Calculations on VMo2 (I4/mmm) with PET-OMat-S (machine-learned potential) yield a heat of formation of -0.12 eV atom⁻¹.
Calculations on Hg substituting for In in Mg5PdIn (P4/mmm) (1 in 4) with optB86b-vdW (remark: doubtful: it includes the strain energy of another functional's geometry) yield an energy of substitution of -0.22 eV.
With DFT (r2SCAN), we obtain for ordered ZnS0.25Te0.75 (P-43m) a volume of 26.1 A^3/atom.
With DFT (r2SCAN), we obtain for Zr5AgSn3 (P63/mcm) a density of states within about 0.4 eV of the Fermi energy of 0.680 states/eV per atom.
With N12, we obtain for MnCoNi2 (100) (I4/mmm) (6.9 Å film) a net magnetization of 1.44 μB per atom.
Calculations on neutral antisite Co on the S sublattice (Co_S) in CoTeS2 (R-3m) (28-atom cell, from the pure elements) with DFT (LDA) (remark: doubtful: it includes the strain energy of another functional's geometry) yield a ΔEf of 2.24 eV.
With DFT-PBEsol, we obtain for Zr2Sn2FeCo (P4212) a lattice parameter along the a axis of 6.532 angstrom, a lattice constant c of 4.877 angstrom, a density ρ of 8.533 g/cm³, an average nearest-neighbor distance of 2.566 angstrom and an average nearest-neighbor distance for cobalt atoms of 2.241 angstrom.
Calculations on YPtPdIn (F-43m) with hybrid DFT (HSE06) yield a calculated energy gap of 0.00 eV.
With TASK, we obtain for Nb replacing Ga (Nb_Ga) in Ga2Te5 (I4/m) (25% Nb) a net spin magnetisation per cell of 1.995 Bohr magnetons and a max. atomic spin moment ms of 1.626 Bohr magnetons.
With r²SCAN+rVV10, we obtain for Ti2FePtSb2 (110) (I-42d) (8.5 Å film) an ionization potential of 4.47 eV.
With hybrid DFT (HSE06), we obtain for Rh3Cu (11-20) (P-6m2) (8.0 Å film) (remark: doubtful: it includes the strain energy of another functional's geometry) a surface energy of 2.12 J/m^2.
With hybrid DFT (HSE06), we obtain for W substituting for Sc (5-fold site) in Sc8Ru2Al (Cm) (1 in 24) a density of states within about 0.4 eV of the Fermi energy of 0.531 states/eV per atom.